compound; space group; theory; result
CdHF; F-43m; PBE+rVV10L; theoretical lowest direct bandgap 2.232 eV
monoclinic P₄O₄SeTe; No. 12; PBE+D3(BJ); cell volume per atom 19.3 Å³ per atom